First-principles data

Calculations on P substituting for N in Ti4AlCN2 (space group P63/mmc) (8.33% P) with DFT-r2SCAN yield a D(E) averaged from about 0.4 eV below to about 0.4 eV above E_F of 0.389 states/eV per atom.

With BEEF-vdW, we obtain for a neutral Sc vacancy in Sc2TaRh9 (space group P4/mmm) (48-atom cell) a D(E) averaged from about 0.4 eV below to about 0.4 eV above E_F of 0.929 states/eV per atom.

With DFT-r2SCAN, we obtain for Ga substituting for Pt (next to 6 Te) in Pt2Te3 (space group R-3m) (25% Ga) a D(E) averaged from about 0.4 eV below to about 0.4 eV above E_F of 0.426 states/eV per atom.

Calculations on a Mo_Ir center in A15 Ti3Ir (1 of 8 replaced) with DFT-PBEsol yield a D(E) averaged from about 0.4 eV below to about 0.4 eV above E_F of 1.345 states/eV per atom.